Calculated properties

Task: estimate the r2SCANh result for ordered Ca<sub>3</sub>Fe<sub>2</sub>Zr<sub>1.75</sub>Ti<sub>0.25</sub>SiO<sub>12</sub> (space group P-1).
Answer: band gap by r2SCANh 3.70 eV and excess of the least direct gap over the band gap by r2SCANh 0.00 eV

Task: estimate the r2SCANh result for Y<sub>16</sub>Mo<sub>15</sub>O<sub>48</sub>Se (space group P-1).
Answer: band gap by r2SCANh 0.88 eV

Q: What does r2SCANh give for Ni<sub>7</sub>SnGe<sub>12</sub>O<sub>32</sub> (space group Cm)?
A: The band gap by r2SCANh is 1.59 eV.

Q: What does r2SCANh give for Ni<sub>7</sub>SnB<sub>16</sub>O<sub>32</sub> (space group C2)?
A: The band gap by r2SCANh is 1.64 eV.

Q: What does r2SCANh give for Gd<sub>3</sub>Ta<sub>12</sub>SbO<sub>36</sub> (space group Cm)?
A: The band gap by r2SCANh is 3.94 eV.